DFT results

## chalcopyrite ZnSiP2, (110) in-plane biaxial strain of -0.8%
DFT-r2SCAN results
V/N: 18.7 Å³ per atom